rhombohedral Ga4AlBN6 [R3] by DFT-PBEsol (remark: without LO-TO splitting) -> highest-frequency Γ mode without LO–TO splitting 784 cm-1
tetragonal K2TeO2F4 [I4/m] by DFT (r2SCAN) -> second-order elastic constant C33 36.38 GPa, second-order elastic constant C44 7.49 GPa, isotropic Poisson ratio (VRH) 0.312, longitudinal sound speed in the polycrystalline material 2.981 km/s, v_t (polycrystal) 1.559 km/s, Debye temperature Θ_D from the average sound velocity 202.2 K